Computed values

crystal & symmetry & system & theory & remark & result & experiment \\
\hline
In$_{2}$Se$_{2}$S & I4$_{1}$md, No. 109 & - & r²SCAN+rVV10 and r²SCAN & - & highest thickness-shear piezoelectric coupling K² 2.3 %; maximum effective transverse piezoelectric coefficient e$_{31}$,f 0.19 C m⁻²; maximum harvesting FOM (e$_{31}$,f)²/(ε_0ε_r) 0.5 GPa & - \\
spinel zinc gallate & Fd$\bar{3}$m, No. 227 & - & DFT-r2SCAN & - & maximum phonon frequency 709 cm⁻¹; ⟨ω$_{ph}$⟩ 372 cm⁻¹; Debye temperature θ$_{D}$ from the average phonon frequency 714 K; largest gap in the vibrational density of states (VDOS) 16 cm⁻¹; vibrational zero-point energy 69.2 meV/atom; c$_{v}$ at 298 K 0.489 J g⁻¹ K⁻¹ & - \\
Ag2InGaSe4 & I-4 & electrons & HSE06+SOC & - & absolute Seebeck coefficient S(T = 600 K) at doping level N = 1e+18 cm⁻³ -309 μV/K; absolute Seebeck coefficient S(T = 600 K) at doping level N = 1e+19 cm⁻³ -136 μV/K; absolute Seebeck coefficient S(T = 600 K) at doping level N = 1e+20 cm⁻³ -43 μV/K & - \\
Na$_{6}$MnO$_{4}$ & P6$_{3}$mc, No. 186 & - & r²SCAN+U & - & vibrational free energy at 50 K 45 meV/atom; vibrational free energy at 100 K 43 meV/atom; vibrational free energy at 200 K 30 meV/atom; vibrational free energy at 298 K 8 meV/atom; vibrational free energy at 600 K -101 meV/atom; vibrational free energy at 1000 K -303 meV/atom & - \\
CsBaPS$_{4}$ & Pnma, No. 62 & - & r²SCAN+rVV10 & - & nearest-neighbour bond length d(P–S) 2.04 Å; nearest-neighbour bond length d(Ba–S) 3.15 Å; nearest-neighbour bond length d(Cs–S) 3.50 Å & - \\
Ag$_{2}$SnF$_{6}$ & P4$_{2}$/mnm, No. 136 & electrons in the conduction band & HSE06+SOC & - & peak τ-scaled power factor σS²/τ at room temperature 3.0 ×10¹⁰ W/(m K² s); peak τ-scaled power factor σS²/τ at 600 K 8.6 ×10¹⁰ W/(m K² s); peak τ-scaled power factor σS²/τ at 900 K 16 ×10¹⁰ W/(m K² s) & - \\
Li$_{16}$Ta$_{2}$ON$_{8}$ & R$\bar{3}$, No. 148 & - & DFT-r2SCAN & - & vibrational frequency with the highest IR intensity 700 cm⁻¹; intensity of the strongest IR band 4609 km/mol; total IR intensity 16833 km/mol; highest polar longitudinal optical phonon frequency 837 cm⁻¹ & - \\
ZnInGaTe4 & I-4 & - & r²SCAN and r²SCAN+rVV10 & - & highest polar longitudinal optical phonon frequency 222 cm⁻¹ & - \\
CrH$_{2}$C$_{4}$PO$_{4}$ & Cmce, No. 64 & - & r²SCAN+rVV10 & - & vibrational free energy at 50 K 126 meV/atom; vibrational free energy at 100 K 123 meV/atom; vibrational free energy at 200 K 113 meV/atom; vibrational free energy at 298 K 97 meV/atom; vibrational free energy at 600 K 19 meV/atom; vibrational free energy at 1000 K -132 meV/atom & - \\
Zr$_{6}$Ru$_{7}$Al$_{16}$ & Fm$\bar{3}$m, No. 225 & - & DFT-r2SCAN & has imaginary modes & frequency of the most unstable phonon mode -40 cm⁻¹; maximum phonon frequency 394 cm⁻¹ & - \\
NaHoS$_{2}$ & R$\bar{3}$m, No. 166 & hole-type charge carriers & r²SCAN+SOC & - & absolute Seebeck coefficient S(T = 900 K) at doping level N = 1e+18 cm⁻³ 758 μV/K; absolute Seebeck coefficient S(T = 900 K) at doping level N = 1e+19 cm⁻³ 560 μV/K; absolute Seebeck coefficient S(T = 900 K) at doping level N = 1e+20 cm⁻³ 365 μV/K; absolute Seebeck coefficient S(T = 900 K) at doping level N = 1e+21 cm⁻³ 186 μV/K & - \\
tetradymite-type Bi$_{2}$Te$_{2}$Se & - & hole-type charge carriers & HSE06+SOC & - & absolute Seebeck coefficient S(T = 300 K) at doping level N = 1e+18 cm⁻³ 506 μV/K; absolute Seebeck coefficient S(T = 300 K) at doping level N = 1e+19 cm⁻³ 323 μV/K; absolute Seebeck coefficient S(T = 300 K) at doping level N = 1e+20 cm⁻³ 136 μV/K; absolute Seebeck coefficient S(T = 300 K) at doping level N = 1e+21 cm⁻³ 29 μV/K & - \\
Zn$_{2}$MoO$_{4}$(TeO$_{3}$) & P2$_{1}$, No. 4 & electrons in the conduction band & HSE06+SOC & - & absolute Seebeck coefficient S(T = 300 K) at doping level N = 1e+18 cm⁻³ -615 μV/K; absolute Seebeck coefficient S(T = 300 K) at doping level N = 1e+19 cm⁻³ -418 μV/K; absolute Seebeck coefficient S(T = 300 K) at doping level N = 1e+20 cm⁻³ -235 μV/K; absolute Seebeck coefficient S(T = 300 K) at doping level N = 1e+21 cm⁻³ -104 μV/K & - \\
spinel MgRh2O4 & Fd-3m & electrons & HSE06+SOC & - & absolute Seebeck coefficient S(T = 300 K) at doping level N = 1e+18 cm⁻³ -588 μV/K; absolute Seebeck coefficient S(T = 300 K) at doping level N = 1e+19 cm⁻³ -390 μV/K; absolute Seebeck coefficient S(T = 300 K) at doping level N = 1e+20 cm⁻³ -201 μV/K; absolute Seebeck coefficient S(T = 300 K) at doping level N = 1e+21 cm⁻³ -63 μV/K & - \\
Sr$_{4}$SnSe$_{5}$ & I4, No. 79 & calculated at 600 K & r²SCAN+rVV10 & - & median mean free path Λ of thermal energy carriers 12 nm; κ-weighted median phonon speed 1.9 km s⁻¹; median lifetime of heat-carrying phonons 4.7 ps & - \\
PtIn$_{6}$Ge$_{2}$O$_{9}$ & Fm$\bar{3}$m, No. 225 & hole-type charge carriers & HSE06+SOC & - & peak τ-scaled power factor σS²/τ at room temperature 15 ×10¹⁰ W/(m K² s); peak τ-scaled power factor σS²/τ at 600 K 17 ×10¹⁰ W/(m K² s); peak τ-scaled power factor σS²/τ at 900 K 18 ×10¹⁰ W/(m K² s) & - \\
palladinite (palladium(II) oxide) & - & hole-type charge carriers & r²SCAN+SOC & The undoped crystal's own electrons and holes change the coefficient by 10 μV/K or more up to 10²¹ per cm³ at 300 K, up to 10²¹ at 600 K and up to 10²¹ at 900 K, and the second set's often at heavier doping and lower temperature too. Those values hang on the overlap, and on giving electrons and holes the same relaxation time. r2SCAN can close a real gap & absolute Seebeck coefficient S(T = 300 K) at doping level N = 1e+18 cm⁻³ 17 μV/K; absolute Seebeck coefficient S(T = 300 K) at doping level N = 1e+19 cm⁻³ 18 μV/K; absolute Seebeck coefficient S(T = 300 K) at doping level N = 1e+20 cm⁻³ 23 μV/K; absolute Seebeck coefficient S(T = 300 K) at doping level N = 1e+21 cm⁻³ 47 μV/K & - \\
SrIr$_{2}$P$_{2}$ & P3$_{2}$21, No. 154 & - & DFT-r2SCAN & - & Sr RMS displacement per axis at 0 K 0.040 Å; Ir RMS displacement per axis at 0 K 0.028 Å; P RMS displacement per axis at 0 K 0.042 Å & - \\
ordered Mg$_{0.5}$Zn$_{0.5}$Te & P3m1, No. 156 & - & r²SCAN+rVV10 & - & c$_{v}$ at 298 K 0.275 J g⁻¹ K⁻¹ & - \\
MnTe$_{6}$O$_{13}$ & R$\bar{3}$, No. 148 & - & r²SCAN+U & - & first moment of the normalized manganese partial phonon density of states 188 cm⁻¹; first moment of the normalized tellurium partial phonon density of states 174 cm⁻¹; first moment of the normalized oxygen partial phonon density of states 401 cm⁻¹ & - \\
dizirconium silicide & I4/mcm, No. 140 & - & DFT-r2SCAN & - & a-axis resistivity at room temperature 31 μΩ cm; c-axis resistivity at room temperature 12 μΩ cm & resistivity 49.4 μΩ cm (tetragonal) \\
Ba5Ta4O15 & P-3m1 & - & DFT-r2SCAN & - & Ba RMS displacement per axis at 0 K 0.036 Å; Ta RMS displacement per axis at 0 K 0.027 Å; O RMS displacement per axis at 0 K 0.058 Å & - \\
Zn2TeS & Cm & - & r²SCAN+SOC & - & intrinsic Seebeck coefficient along the direction of highest electrical conductivity at 900 K 56 μV/K; thermoelectric power of the undoped crystal along its second-best conducting axis at 900 K -748 μV/K; S (undoped, third-best conducting axis, 900 K) -890 μV/K & - \\
CaRuO4 & I41/amd & at 300 K & DFT-r2SCAN & - & ω at 50% κ$_{ph}$ accumulation 58 cm⁻¹; ω at 90% κ$_{ph}$ accumulation 178 cm⁻¹ & - \\